Simulation summary

Compound, Space group, Theory, Mean spins with what they induce (Ni) [μB]
MgNi2TeO6, P21/c, r2SCAN+U, 2